Computed values

With DFT-LDA, we obtain for TaNb<sub>3</sub>C<sub>5</sub> [Cm, #8] (remark: doubtful: it includes the strain energy of another functional's geometry) an energy of mixing from Ta4C5 and Nb4C5 in the I4/m structure of 0.437 meV/atom.